With DFT-LDA, we obtain for Ga3AlP3As [Cm] (-1.5% biaxial strain in the (001) plane) a V/N of 20.0 Å3/atom.

Calculations on B$_{2}$S$_{2}$Te [I4$_{1}$md] (under uniaxial strain of -3.6% in the [110] direction, other dimensions fixed) with DFT (PBE) yield a strain-induced change in total energy of 10.37 meV per atom and a uniaxial stress (tension positive) of -5.582 GPa.